When tetragonal SnRu₂Zr₃LaBaSe (space group P4/nmm) is calculated with DFT (r2SCAN), the mean atomic volume is 26 Å³ per atom.

When monoclinic AlHg₂LiO₄ (space group P2/c) is calculated with PBEsol, with faces that a learned potential relaxed and DFT didn't, the nanoparticle formation energy ΔEf at a size of 5 nm, using slab models relaxed only with a machine-learned interatomic potential is -1.404 eV atom⁻¹.

We ran r2SCAN+rVV10 on La3RhTe2 (space group I4/mmm) and found that its calculated bandgap is 0.0 eV.

We ran DFT (r2SCAN) on orthorhombic Re₃WC₂ (space group Pmn2₁) and found that its mean atomic volume is 12 Å³ per atom.

We ran DFT (r2SCAN) on orthorhombic In₆Ni₃Te (space group Fmm2) and found that its mass density is 8.32 g/cm^3, its E_compound − E_competing phases is 131 meV per atom, its cohesive energy per atom is 3.20 eV atom⁻¹ and its electronic density of states at the Fermi level N(EF) is 0.36 per eV per atom.

We ran hybrid DFT (HSE06) on Ag2Cd2P3S9 (space group C2/m) and found that its mean atomic volume is 24 Å³ per atom.

When LiMoSe2 (space group P-1) is calculated with HSE06+D3, the mean atomic volume is 16 Å³ per atom.

When triclinic Zr₃Hf₄PbO₁₆ (space group P1) is calculated with DFT (r2SCAN), the shear modulus μ is 103 GPa and the Young modulus is 263 GPa.

We ran the tool for HSE06 with many-body dispersion on monoclinic hafnium tritelluride (space group P2₁/m) (scheme: MBD-FI, parts: layers) and found that its E_exf (HSE06, no dispersion) is 1.8 meV Å⁻².

When a neutral oxygen-site vacancy in cubic Hf₂Dy₂O₇ (space group Fd3̄m) (O-rich growth conditions) is calculated with DFT (r2SCAN), the defect formation enthalpy ΔHf is 4.7 eV.

We ran DFT (r2SCAN) on the monoclinic Cu₇Na₆O₁₄(101̄) surface (space group C2/m) and found that its work function is 5.7 eV.

We ran r2SCAN+rVV10 on monoclinic PrBr₂Cl (space group P2₁/m) and found that its formation energy is -2.4 eV atom⁻¹.

When trigonal Tl₂Zr₃N₂ (space group P3̄m1) is calculated with DFT (r2SCAN), the mean atomic volume is 17 Å³ per atom.

We ran r2SCAN+rVV10 on monoclinic ordered ZnBe₄Se₃.₅S₁.₅ (space group P2) (remark: no self-trapped carrier was found) and found that its hole self-trapping energy is 0.00 eV.

We ran r2SCAN+rVV10 on Ac2GaN3 (space group Pnma) and found that its mean atomic volume is 17 Å³ per atom.

We ran DFT (r2SCAN) on CuBe2AlS4 (space group Pmn21) and found that its formation energy is -1.1 eV atom⁻¹.

We ran HSEsol on rhombohedral In₁₅BSbAs₁₅ (space group R3m) and found that its calculated bandgap is 0.5 eV.

When W26C27H (space group Amm2) (no spin) is calculated with DFT (r2SCAN), the formation energy is -0.1 eV atom⁻¹.

We ran r2SCAN+rVV10 on the (001) surface of Rb2Li2HfTe4 (space group C222) and found that its surface energy γ is 0.3 J m⁻².

We ran HSE06 with spin-orbit coupling on tetragonal Cu₂SrSiSe₄ (space group I4̄2m) and found that its minimum direct gap minus fundamental gap from HSE06 with spin-orbit coupling is 0.00 eV and its HSE06 band gap reduction due to spin-orbit coupling is 0.00 eV.

When the orthorhombic Zn₂MgS₃(100) surface (space group Cmc2₁) is calculated with RPBE, the RPBE-calculated hydrogen adsorption energy ΔE_H* is 1.84 eV.

When rhombohedral ordered PbHf₀.₈Zr₀.₂O₃ (space group R3̄) is calculated with DFT (r2SCAN), the shear modulus μ is 23 GPa and the Young modulus is 57 GPa.

We ran DFT (r2SCAN) on tetragonal Cu₉Na (space group P4/nmm) and found that its shear modulus μ is 24 GPa and its Young modulus is 61 GPa.

When the monoclinic Cu₂GdO₄(211̄) surface (space group C2/c) is calculated with DFT (r2SCAN) (remark: may be polar), the surface energy γ is 1.3 J m⁻².

When a neutral Bi vacancy in BiAsTe3 (space group Fdd2) (Bi-rich) is calculated with r2SCAN+rVV10, the defect formation enthalpy ΔHf is 2.2 eV.

When monoclinic magnesium pyroarsenate (space group P2₁/c) is calculated with hybrid DFT (HSE06), the calculated bandgap is 5.0 eV.

We ran DFT (r2SCAN) on hexagonal Zr₄C₂PCl₂ (space group P6₃/mmc) and found that its mass density is 5.14 g/cm^3, its E_compound − E_competing phases is 30 meV per atom, its cohesive energy per atom is 6.40 eV atom⁻¹ and its electronic density of states at the Fermi level N(EF) is 0.29 per eV per atom.

We ran hybrid DFT (HSE06) on orthorhombic AlZnMg₆SbTe₇ (space group Pmn2₁) and found that its hole Fermi surface complexity factor (HSE06) is 1.1, its hole mass mh along the lowest-mass direction with the HSE06 hybrid functional is 0.29 m_e, its assured hole Fermi surface complexity factor (HSE06) is 1.1 and its assured DOS mass md* for holes from HSE06 is 0.56 m_e.

We ran DFT (r2SCAN) on orthorhombic MoTaB (space group Fmmm) and found that its formation energy is -0.5 eV atom⁻¹.

We ran r2SCAN+rVV10 on 2H-tantalum disulfide (space group P6₃/mmc) and found that its shear modulus μ is 35 GPa and its Young modulus is 86 GPa.

We ran DFT (r2SCAN) on the tetragonal ScGeTe(001) surface (space group P4/nmm) and found that its surface energy γ is 0.2 J m⁻².

When cubic ordered Cd₀.₇₅Zn₀.₂₅Te (space group P4̄3m) is calculated with hybrid DFT (HSE06), the calculated Eg^dir is 1.71 eV.